Simulation summary

When TiSi2C3 in Imm2, orthorhombic is calculated with SevenNet-0 (machine-learned potential), the shear modulus (Hill average) is 76.26 GPa, the Young's modulus (Hill average) is 203.1 GPa, the Poisson's ratio (Hill average) is 0.332, the longitudinal speed of sound in a polycrystal is 9.390 km/s, the transverse speed of sound in a polycrystal is 4.713 km/s and the elastic Debye temperature is 701.5 K.